Calculated properties

At the RPBE//rev-vdW-DF2 level, CH3OH* → CH3O* + H* on acac-precovered Rh(111) (1.3 acac/nm²) (1.57 nm² cell, acac: acetylacetonate) shows a forward barrier E_a,fwd, referenced to the adsorbed reactant of 0.98 eV and an activation barrier for the back reaction starting from separately adsorbed products of 0.74 eV.
According to r2SCAN+rVV10//rev-vdW-DF2, the reaction Mo(CH2CHCH2)Cp(CO)2* → MoCp(CO)2* + CH2CHCH2* on Mo(321) precovered with 1.8 (Cp) per nm² (surface cell area 1.67 nm²) (remark: the same calculation in rev-vdW-DF2 missed its lab check on clean surfaces' barriers; an adsorbate's ring lies on the surface, and has nearly left its metal; it may split as it lands; the barrier may be far too high, as the path may not begin at the reactant's lowest pose; DFT didn't follow the whole path) has a forward barrier E_a,fwd, referenced to the adsorbed reactant of 0.91 eV.